Calculated properties

r2SCAN gives SnGe2O6 in C2/c a mass density of 5.00 g/cm3, an energy relative to competing phases of 78 meV per atom and an E_coh per atom of 4.88 eV/atom.
Experimentally, NaPO3 (P21/c) has a density of 2.5 g/cm³ (Kurrol's salt, monoclinic, single crystal, pycnometry or flotation). r2SCAN gives Kurrol's salt (sodium metaphosphate) in P2₁/c, no. 14 a mass density of 2.62 g/cm3, an energy relative to competing phases of 10 meV per atom and an E_coh per atom of 4.99 eV/atom.
r2SCAN gives VFeCo₄Ga₂ in P4/mmm, no. 123 a mass density of 8.56 g/cm3, an energy relative to competing phases of 5 meV per atom, an E_coh per atom of 4.52 eV/atom and a total DOS at the Fermi energy of 0.38 per eV per atom.
r2SCAN+rVV10 gives Tb3Cu4Sn4 in Immm a mass density of 8.97 g/cm3, an energy relative to competing phases of -23 meV per atom and a total DOS at the Fermi energy of 0.19 per eV per atom.